{"formula": "RhCuAl2", "sg": "P4/mmm", "xc": "DFT-r2SCAN", "D(E) averaged from about 0.2 eV below to about 0.2 eV above EF [states/eV per atom]": 0.288, "average Fermi velocity [10⁵ m/s]": 7.534}
{"formula": "NbS2", "sg": "R3m", "case": "at 8 GPa", "xc": "DFT (LDA)", "remark": "doubtful: it includes the strain energy of another functional's geometry", "enthalpy relative to the trigonal prismatic 2H phase [meV per atom]": -17.68}